Al2Ti (Cmmm, #65) (+1.5% biaxial strain in (001), no Poisson relaxation) was studied in GGA-PBEsol, where its D(E) averaged from about 0.2 eV below to about 0.2 eV above E_F equals 0.459 states/eV per atom, its strain-induced change in total energy equals 5.513 meV/atom and its half-trace of the in-plane stress tensor (compression negative) equals 3.849 GPa.
Within r2SCAN+D3(BJ), B2NP (Cmm2, #35) (at 4 GPa) is found to have a calculated electronic band gap of 0.22 eV.
PtNiS2 (Pmmm) (+3% biaxial strain in the (001) plane, other dimensions held) was studied in GGA-PBEsol (remark: doubtful), where its D(E) averaged from about 0.2 eV below to about 0.2 eV above E_F equals 0.205 states/eV per atom and its mean Fermi velocity ⟨v_F⟩ equals 2.287 10⁵ m/s.
Si4GeSn3 (P2) (-3% biaxial strain in the (001) plane) was studied in r2SCAN+rVV10, where its D(E) averaged from about 0.2 eV below to about 0.2 eV above E_F equals 0.027 states/eV per atom.
TiGeSi (C2/c, #15) (uniaxial [001] strain of +2%, laterally clamped) was studied in GGA-PBE, where its average nearest-neighbor distance equals 2.625 Å, its minimum first-shell distance around Ti equals 2.628 Å and its maximum first-shell bond length around titanium equals 2.866 Å.
Within GGA-PBE, Fe2Cr2C (P4/mmm, #123) (uniaxial [001] strain of -2%) (remark: doubtful: the average over energy may be far from the value at the Fermi level itself, and can even change the other way) is found to have a D(E) averaged from about 0.2 eV below to about 0.2 eV above E_F of 0.915 states/eV per atom.
Zr2HfSiO8 (I-4, #82) (under +1.5% shear between [001] and [100]) was studied in GGA-PBE, where its hole eff. mass (directional harmonic avg.) equals 2.236 m₀, its strain-induced change in total energy equals -0.073 meV/atom and its stress in shear equals -0.136 GPa.
Within r²SCAN, YCd4SbO4 (P4/mmm) is found to have an elastic stiffness c33 of 122.7 GPa, an elastic stiffness c44 of 33.46 GPa, a VRH Poisson's ratio of 0.332, a polycrystalline longitudinal sound velocity of 4.425 km s⁻¹, a v_t (polycrystal) of 2.220 km s⁻¹ and a Debye temperature derived from elastic moduli of 283.4 K.
SnSi4Ge5 (I-4m2, #119) was studied in PET-OMAD-S (machine-learned potential), where its Voigt–Reuss–Hill shear modulus equals 37.11 GPa, its aggregate Young's modulus Y (VRH) equals 94.44 GPa, its elastic stiffness c11 equals 127.2 GPa, its elastic stiffness c12 equals 30.24 GPa, its elastic stiffness c13 equals 50.45 GPa and its elastic stiffness c33 equals 105.4 GPa.
Within vdW-DF-cx, TaMoS3Se (P3m1) (+3% biaxial strain in the (0001) plane) is found to have a D(E) averaged from about 0.2 eV below to about 0.2 eV above E_F of 0.432 states/eV per atom.
Within GFN1-xTB (tight binding), SnSi3 (R3m, #160) is found to have a volume per atom of 24.1 Å3/atom.
AlSc6N7 (C2/m, #12) was studied in r2SCAN+rVV10, where its hole eff. mass (directional harmonic avg.) equals 0.375 m₀.
TaO2H (P42/mmc, #131) (at 4.5 GPa) was studied in HSE06@PBE, where its calculated minimum vertical band gap equals 3.069 eV.
Within PET-OMAD-S (machine-learned potential), GaInPSb (P3m1, #156) is found to have an elastic stiffness c44 of 19.63 GPa, a VRH Poisson's ratio of 0.313, an estimated Vickers hardness (empirical correlation) of 3.472 GPa, a polycrystalline longitudinal sound velocity of 4.025 km s⁻¹, a v_t (polycrystal) of 2.100 km s⁻¹ and a Debye temperature derived from elastic moduli of 233.6 K.
Within PBE+U, Mn2LaO4 (C2/c, #15) is found to have a volume per atom of 13.2 Å3/atom.
Co2Cl3I3 (Amm2) was studied in rev-vdW-DF2, where its volume per atom equals 26.7 Å3/atom.
Within PET-OMat-S+D3(BJ) (machine-learned potential), AlBAs2 (Pmm2, #25) (remark: doubtful: it relaxed to a cell whose proportions differ from the given one's by over 8%) is found to have a volume per atom of 20.3 Å3/atom.
Cs2Se (dicesium selenide) (P63/mmc, #194) (at 0.5 GPa) was studied in r²SCAN, where its volume per atom equals 40.7 Å3/atom.
A 2D sheet of ReMoS4 was studied in r²SCAN, where its work function φ equals 4.62 eV.
Within r²SCAN, HgCdTe2 (P3m1, #156) (uniaxial [11-20] strain of -2%) is found to have a lattice parameter along the a axis of 4.650 Å, a lattice constant c of 7.635 Å, a D_calc of 6.700 g/cm^3, an average nearest-neighbor distance of 2.833 Å, a minimum first-shell distance around Hg of 2.837 Å and a maximum first-shell bond length around mercury of 2.848 Å.
Within MACE-MPA-0 (machine-learned potential), AlN (aluminium nitride) (F-43m, #216) is found to have a bulk modulus of 206 GPa. In experiments on AlN (P63mc), the bulk modulus is 205 GPa.
Within GGA-PBE, La2Cl3Br3 (Pm, #6) (under +3.6% shear between [010] and [001]) is found to have a strain-induced change in total energy of 2.565 meV/atom and a stress in shear of 0.758 GPa.
Within SevenNet-0 (machine-learned potential), Pt2TaY (Amm2, #38) is found to have a volume per atom of 19.3 Å3/atom.
Within GGA-PBEsol, MoP2 (P63/mmc) is found to have a ΔE_f of 0.20 eV atom⁻¹.
Within LDA, Mg6S3SeTe2 (P3m1, #156) is found to have an electron band mass of 0.22 m₀.
Sn2NiPd (Pmc21, #26) (uniaxial [010] strain of +3%) was studied in PET-OMat-S (machine-learned potential), where its volume per atom equals 18.6 Å3/atom.
CuAl (Pm-3m, #221) was studied in GGA-PBEsol, where its ΔE_f equals -0.16 eV atom⁻¹. When CuAl (η2, C2/m) is measured, the formation enthalpy is -39.9 kJ/mol.
PbSO4 (plumbous sulfate) (Pmn21, #31) was studied in GGA-PBEsol, where its lowest Γ-point phonon frequency excluding acoustic modes (imaginary reported as negative) equals 30.37 1/cm.
Within HSE06@PBE, AlInN2 (P3m1, #156) ((10-10)-plane biaxial strain: +2%) is found to have a calculated electronic band gap of 1.76 eV. As measured, Al0.5In0.5N (alloy, wurtzite, P63mc) has an optical gap of 2.56 eV (film, sputtered on sapphire, degenerate n-type 10^20-10^21 cm-3, Burstein-Moss shifted).
ZrHf3Ba4O10S2 (P4mm, #99) ((001)-plane biaxial strain: +2%) was studied in GGA-PBE, where its strain perpendicular to the (001) plane equals -1.120 %.
LiLa2RuO6 (P21/c) (+1.5% biaxial strain in the (100) plane) was studied in GGA-PBE (remark: not the ground state), where its magnetic moment per atom equals 0.30 Bohr magnetons per atom.
Within LDA, Zn5S4Se (I-4m2, #119) is found to have a calculated electronic band gap of 1.62 eV.